r²SCAN on r²SCAN+rVV10 geometries run on α-cristobalite SiO2(101) with 2.4 OSiMe3 and 2.4 OH per nm², C atom (in C7H6O; bonded to H, O and C, and to C of the surface) of reacted benzaldehyde (turned into C8H9O (with CH3 from the slab, on Si)), coverage 0.61 per nm² (remark: one of several forms of this termination; other products may be lower) finished: C Bader charge (ground state) = 0.55 e, net Bader charge of the core-ionized carbon atom, core-hole charge included = -0.53 e, number of electrons gained by the adsorbate on core-hole formation from Bader analysis, which overestimates the charge transfer = 0.61